Formula, Space group, Theory, Result
KLaTeSe, R3m, r2SCAN+rVV10, "tellurium 5s band centre (filled states only, valence band top at zero) -9.46 eV; 5p-projected electron count per Te site in the occupied bands 4.8; tellurium 5p band centre (filled states only, valence band top at zero) -1.03 eV; 4p-projected electron count per Se site in the occupied bands 4.9; selenium 4p band centre (filled states only, valence band top at zero) -1.66 eV"
Cu2HgSiS4, Pmn21, r²SCAN, "sulfur 3p band centre (filled states only, valence band top at zero) -4.21 eV"